DFT results

Q: What does PBEsol ΔSCF on r2SCAN+rVV10 geometries give for a surface Hf atom (bonded to 6 O, and to N of the adsorbate; 3.0 Å below the adsorbate-free surface's top heavy atom) beside reacted Zr(NMe2)4 (turned into C8H25N4Zr (with H from the slab, on Hf and O)) on amorphous HfO2 with 6.7 OH per nm² (coverage 0.84 per nm²) (remark: its lab check passed, but had no case like this; one small patch, and a learned potential made the glass; other products may be lower; less sure for a transition metal in a compound)?
A: The ΔE_B(Hf 4f7/2) relative to the substrate line is 0.30 eV.